## Cu7Ga8 (space group Pm-3m)
r²SCAN results
formation energy: 0.02 eV/atom